According to WC, IrMn (P4/mmm) (+1.2% shear strain between [110] and [001]) has a near-Fermi-level density of states (DOS, window half-width ≈ 0.4 eV) of 0.973 states/eV per atom and a highest spin magnetic moment among all atomic sites of 1.954 μB.